## a-Al2O3 with an OH site density of 7.2 sites/nm², reaction [C5H7O2]* + Mo(cht)(CO)3 → [C5H7O2]Mo(cht)(CO)2* + CO (Mo(cht)(CO)3 = tricarbonyl(cycloheptatriene)molybdenum) at a full inhibitor layer of acetylacetone (enol) (bound by Hacac + OH* → C5H7O2* + H2O; 3.6 per nm²), 1.11 nm² supercell
r2SCAN+rVV10 results
remark: not checked against measurements; an unconfirmed saddle; one patch of a glass that a learned potential made; the slab has a lower form
transition-state energy relative to the separated reactants: 1.03 eV
energy barrier with respect to the adsorbed state: 1.72 eV

## bare molybdenum(110), reaction InMe3 → InMe2* + Me* (InMe3 = trimethylindium) at a full inhibitor layer of butanethiol (bound by BuSH → C4H9S* + ½ H2; 5.9 per nm²), 1.54 nm² supercell
optB88-vdW//r2SCAN+rVV10 results
remark: not checked against measurements; a higher saddle may lie on the way; from a constrained structure, not a true saddle; the inhibitors move aside, over an unknown barrier
transition-state energy relative to the separated reactants: 1.95 eV
energy barrier with respect to the adsorbed state: 2.49 eV

## Si(100)-(2×1), with one H on each dimer atom, reaction Mo(PhEt)2 → Mo(PhEt)* + PhEt (with further changes of bonds; Mo(PhEt)2 = bis(ethylbenzene)molybdenum), 1.18 nm² cell
optB88-vdW//r2SCAN+rVV10 results
remark: r2SCAN+rVV10 missed its lab check on barriers; a lower path may exist; a structure isn't fully relaxed; from a constrained structure, not a true saddle
transition-state energy relative to the separated reactants: 0.99 eV

## bare tungsten(110), reaction nPrCOOH → C4H7O* + O* + H* (in which further bonds part too; nPrCOOH = butanoic acid), 1.13 nm² supercell
rev-vdW-DF2//r2SCAN+rVV10 results
remark: r2SCAN+rVV10 missed its lab check on barriers
transition-state energy relative to the separated reactants: -1.33 eV